Computed values

Task: estimate the DFT-r2SCAN result for Mn diffusion along the Σ27 (115)[1-10] symmetric tilt grain boundary in fcc Cu (remark: this method missed its lab check).
Answer: segregation energy from its most stable site in bulk Cu (negative if bound) -0.29 eV